Computed values

We ran GGA-PBEsol on double perovskite La2FeCoO6 (space group R-3) and found that its largest spin moment on one atom is 3.533 μB.
We ran r²SCAN on the neutral point defect V_Sr in Sr2OsH6 (space group Fm-3m) (72-atom supercell) (remark: doubtful) and found that its largest spin moment on one atom is 0.239 μB.
When a (0001)-oriented surface of 1T-Li2NiO2 (4.9 Å thick layer) is calculated with r²SCAN, the largest spin moment on one atom is 1.616 μB.
When the neutral point defect H_i in MgZrGe2O7 (space group C2) (33-atom supercell) is calculated with GGA-PBEsol (remark: doubtful: two programs disagree under PBEsol), the largest spin moment on one atom is 0.572 μB.
We ran HSE on a (100)-oriented surface of HfZr2Cr2N5 (space group C2/m) (10.4 Å thick layer) (remark: doubtful: the result may have an error that comes from the set-up or the analysis) and found that its largest spin moment on one atom is 2.976 μB.
We ran GGA-PBEsol on MnCr2Se4 (space group P-1) and found that its largest spin moment on one atom is 3.882 μB.
We ran r2SCAN+D3(BJ) on a neutral C vacancy (site 1 of 2) in C3N (space group Cmmm) (32-atom cell) (remark: doubtful: differences from other cells or methods may come from unequal k-meshes, smearings or other settings) and found that its largest spin moment on one atom is 0.423 μB.
We ran r²SCAN on the point defect Mo_Sn in Sn2TiO4 (space group P42/mbc) (1 out of 8) (remark: doubtful) and found that its largest spin moment on one atom is 1.571 μB.